RuAl (Pm-3m), O trapped at a vacancy of Al; r²SCAN (remark: not checked against measurements; the lone vacancy reconstructs, with one Ru atom moved from its own site to a site of Al); log10 of the vacancy-to-host-atom ratio at which half of the oxygen is trapped at 100 °C: -11.8; log10 of the vacancy-to-host-atom ratio at which half of the oxygen is trapped at 400 °C: -6.8; log10 of the vacancy-to-host-atom ratio at which half of the oxygen is trapped at 800 °C: -4.5
polar orthorhombic (Pca21) ZrO2 with Yb on 6.25% of the cation sites and compensating vacancies on 1.56% of the O sites, stress-free, one quasi-random Zr30Yb2O63 cell, uniform polarization reversal through the tetragonal structure; HSE06 on r2SCAN+rVV10 geometries (remark: not checked against measurements); activation barrier for ferroelectric switching: 30.1 meV per formula unit
TiN(111), with a full layer of O in the places of the next N, and H on one O in three, dichlorobis(cyclopentadienyl)hafnium adsorbed, 0.93 nm² cell; transition-state theory on r2SCAN+rVV10 (remark: not checked against measurements); Arrhenius E_a for molecular desorption at 250 °C: 0.97 eV; log10 A (s⁻¹), molecular desorption, 250 °C: 18.0; log10 of the molecular desorption rate constant in s⁻¹ at 150 °C: 6.4; log10 of the molecular desorption rate constant in s⁻¹ at 250 °C: 8.6; log10 of the molecular desorption rate constant in s⁻¹ at 350 °C: 10.1; log10 of the molecular desorption rate constant in s⁻¹ at 450 °C: 11.2
interstitial H near the interface of a-SiO2 on a-InGaZnO4 (interface model 2), d = 3.1 Å from interface 1 into a-InGaZnO4, bonding: 1 O (q = +1), 1 Zn (q = -1); HSE (remark: one site in one model; one charge is only metastable; the glass itself may hold the carrier; its depth differs with its charge; this method missed its lab check); ε(+1/-1) − E_VBM, a-InGaZnO4: 3.51 eV; E_c − E(+1/-1), amorphous InGaZnO4: -0.89 eV; ε(+1/-1) − E_VBM, a-SiO2: 4.97 eV; E_c − E(+1/-1), amorphous SiO2: 2.50 eV
gas-phase reaction SiMe3(iBu) → SiHMe3 + Me2C=CH2; transition-state theory on PBE0-D3(BJ) (remark: not checked against measurements); log10 k∞ (s⁻¹) at 200 °C: -23.8; log10 k∞ (s⁻¹) at 300 °C: -17.4; log10 k∞ (s⁻¹) at 400 °C: -12.8
Al at the Σ3 (112)[1-10] CTB in BCC Mo, dopant on Mo site, 2.74 dopant atoms/nm²; r2SCAN + Landauer transport (remark: this method missed its lab check on pure metals' clean boundaries; the solute hardly binds there; the solute's site lies off the boundary plane; may not be converged); Δγ_GB (specific resistance change from the clean GB): 0.218 fΩ m²; specific resistance: 0.878 fΩ m²; mean electron reflectance: 51.3 %; Landauer conductance per unit area: 0.5841 ×10¹⁵ S/m²
a free-standing (010) film of 6 cation layers cut from monoclinic (P21/c) ZrO2, with 1 × (O replaced by NH) on each face per 27 Å² cell; HSE06 on r2SCAN+rVV10 geometries (remark: not checked against measurements; sensitive to the arrangement of H; the k-mesh can miss a band edge); E_vac − E_VBM averaged over both surfaces: 6.95 eV; mean electron affinity of the two faces: 2.66 eV; computed bandgap (counting any surface states): 4.29 eV
stack of α-In2Se3-type In2S3 (fourfold side down), α-In2Se3-type In2S3 (fourfold side down) and α-In2Se3-type In2S3 (fourfold side up) (bottom to top) in AbBcA BaAcB AcBbA stacking, site letters run upward through the stack, cations lowercase and anions uppercase; rev-vdW-DF2 with spin-orbit coupling (remark: not checked against measurements; rough, as the gap is nearly or fully closed); ⟨φ⟩_2 − ⟨φ⟩_1 (layer averages of the electrostatic potential at the atoms, numbered from the lowest layer): -1121.1 mV; ⟨φ⟩_3 − ⟨φ⟩_2 (layer averages of the electrostatic potential at the atoms, numbered from the lowest layer): 82.0 mV
aqueous conversion of [WO2F3(H2O)]⁻ (distorted octahedral, singlet) to [WO2F3]⁻ (trigonal bipyramidal, singlet), atom balance closed with H2O(liq); ωB97M-V/SMD//B3LYP-D4 with no outer waters (remark: not checked against measurements); standard ΔG at 25 °C: 4.5 kJ mol⁻¹
pristine (001) facet of monoclinic-phase WO3, ordered monolayer of the thiol C6H6S (R-SH → RS* + H*, R = phenyl, H* on a surface anion), Γ = 1.84 molecules nm⁻², 1/cell; rev-vdW-DF2 (remark: this kind of calculation missed its lab check; such tilts were far too large; protons moved, so the layer isn't quite the equation's product); angle between the chain axis and the surface normal: 56 deg
defective monoclinic HfO2 (P21/c) containing non-charge-compensated O vacancies, 1.56% of O sites, fully relaxed Hf32O63 supercell; r2SCAN+rVV10; monoclinic angle β: 99.2 deg; cell volume normalized per cation site: 34.17 Å3
the reaction Al(CH3)2* → Al(CH3)* + CH3* on Al/Sc-terminated Al3Sc(111); RPBE//rev-vdW-DF2 (remark: this method puts whole depositions too far uphill); reaction energy relative to isolated adsorbed species, without coadsorbate interactions: 0.09 eV
amorphous Ta2O5, reaction Ta-O + H2 → Ta-H + H-O of one molecule with one Ta-O bond, at one 2.05 Å bond picked as typical, with the attacked Ta bonded to 6 O, and the leaving O to 3 Ta at angles of 108° and 124° to the bond; r2SCAN+rVV10 (remark: this method missed its lab check on reaction energies; a learned potential made the glass; the search is unsure in glasses with a metal; reducing the cations instead may be far more favourable; the attacked bond doesn't fully break); Gibbs free energy of reaction at 25 °C with each gas at 1 bar: 1.90 eV; Gibbs free energy of reaction at 400 °C with each gas at 1 bar: 2.41 eV; Gibbs free energy of reaction at 900 °C with each gas at 1 bar: 3.10 eV
HfO2 film on the Ge(001) substrate, Hf atom (bonded to 6 O at 1.95 to 2.63 Å; 2.8 Å into the amorphous HfO2 from the interface) in a stack; HSE (remark: one small model of the interface); ground-state intrinsic atomic orbital (IAO) charge on the hafnium atom: 1.52 e
amorphous InGaZnO4 of low density (5.53 g/cm³), O atom (bonded to 1 In, 1 Ga and 1 Zn; 3.36 Å from the defect) at interstitial H (charge -1; as a hydroxyl; nearest metals Zn at 2.6 Å, In at 2.8 Å, Ga at 2.9 Å, Ga at 2.9 Å and In at 3.1 Å); r²SCAN (remark: not checked against measurements; a learned potential made the glass; it may ionize in a larger cell; metals trap two of the electrons, and in HSE06 such forms are almost never as stable as charge +1; without the cell's charged background, about 0.2 eV higher per unit of positive charge; with the core hole its sign may differ); initial-state O 1s core-level binding energy shift relative to the O average in the defect-free film: -0.07 eV; initial-state contribution to the O 1s binding energy shift, referenced to the same atom with no defect present: 0.01 eV
N2H4 adsorbed on Ru(0001) precovered with 9.8 O per nm², 1.02 nm² cell; r2SCAN+rVV10//rev-vdW-DF2 (remark: the same calculation in rev-vdW-DF2 missed its lab check on clean surfaces); adsorption energy ΔE_ads (exothermic negative): -2.27 eV; adsorption energy relative to that on the clean surface (positive = destabilized): -0.36 eV
amorphous SiO2 bearing 4.1 OH groups per square nanometer, C atom (in C8H20HfO4; bonded to 3 H and C; C-C 1.51 Å) of reacted Hf(OEt)4 (split into C6H15HfO3 (on O) and C2H5O (on Si)), adsorption density 0.34 nm⁻²; PBEsol ΔSCF on r2SCAN+rVV10 geometries (remark: not checked against measurements; one small patch, and a learned potential made the glass; the surface is metastable, as it has a lower form; other products may be lower); core-level C 1s binding-energy shift (relative to C bonded to 3 H and C in gaseous Hf(OEt)4): 0.35 eV
gaseous MoCp2(OH), name: bis(cyclopentadienyl)(hydroxo)molybdenum; PBE0-D3(BJ)//ωB97X-D3(BJ) (remark: not checked against measurements); vertical ionization energy: 5.75 eV; adiabatic ionization energy (AIE): 5.61 eV; adiabatic electron affinity EA_ad: 0.69 eV; VDE (anion): 0.94 eV
LaF3(0001) surface, ligand transfer F* + Al(CH3)3 → CH3* + AlF(CH3)2, which hands CH3 to a top La atom (originally bonded to 9 F), 1.33 nm² supercell; r2SCAN+rVV10; interatomic C-La distance in the activated complex (bond made by the reaction): 2.62 Å; interatomic Al-F distance in the activated complex (bond made by the reaction): 1.77 Å; interatomic Al-C distance in the activated complex (bond cleaved by the reaction): 2.78 Å; F-La distance at the transition state, a bond that the reaction breaks, shorter of two: 2.55 Å; F-La distance at the transition state, a bond that the reaction breaks, longer of two: 2.59 Å; ω_imag at the TS, lower bound on its absolute value: 180 1/cm
P at the Σ7 [-111] symmetric tilt boundary with a (321) boundary plane in bcc W, replacing tungsten 0.6 Å from the grain-boundary plane, one solute atom for every 0.94 nm²; r²SCAN (remark: this method missed its lab check); solute binding energy relative to a substitutional site in bulk W, negative if bound: -1.98 eV
CHCHCHC adsorbed on the Al/Ni termination of NiAl(110); RPBE//rev-vdW-DF2 (remark: the same calculation in rev-vdW-DF2 missed its lab check); formation energy ΔE_f with respect to gaseous CH4 and H2: 6.59 eV
amorphous InGaZnO_x (In/Ga/Zn molar ratio 1/1/2), Zn atom (bonded to 4 O; 2.34 Å from the defect) at interstitial H (charge -1; as H on metal; nearest metals Zn at 1.7 Å, In at 2.1 Å, Zn at 2.3 Å, Ga at 2.6 Å and In at 3.2 Å); r²SCAN (remark: such values missed their lab check; a learned potential made the glass; usually not the lowest form at this charge; the sign means little, as η is near 1); ⁶⁷Zn NMR quadrupolar coupling parameter C_Q: 21.4 MHz; η_Q: 0.95
m-phase HfO2 with P21/c symmetry, film constrained in plane to the (101) net of the polar phase, biaxially strained by 0%, in its own energetically favored orientation; r²SCAN (remark: not checked against measurements; the monoclinic phase is strongly distorted); shortest pseudocubic lattice parameter: 5.030 Å; pseudocubic lattice parameter b_pc, with a_pc ≤ b_pc ≤ c_pc: 5.150 Å; largest pseudocubic lattice parameter: 5.533 Å
interstitial Ru in amorphous MgSiO3, -1 charge state, Fermi level at the middle of the gap, averaged over supercells using the most stable site in each; DD-PBE0 on r2SCAN geometries (remark: not checked against measurements; a learned potential made the glass); solution energy relative to a free Ru atom: 0.38 eV